| Formula | Space group | Case | Theory | Shortest bond length of B at the dislocation core in the -1 charge state [angstrom] | q_Löwdin(B) at the dislocation core, defect charge q = -1 [e] | Core-centre distance of the minimum-energy site, charge -1 [angstrom] | Excess Voronoi volume, in the undecorated dislocation core, of the lowest-energy site for defect charge -1 [%] |
|---|---|---|---|---|---|---|---|
| SiC | P63mc | B on Si's site at the C core of the basal 90° Shockley partial, 4H polytype, Burgers vector 1/3⟨1-100⟩, line along ⟨11-20⟩, glide plane (0001), core structure: glide set, with the double-period reconstruction, one defect per 12.3 Å of line | DFT (r2SCAN) | 1.69 | 0.09 | 3.2 | -5.8 |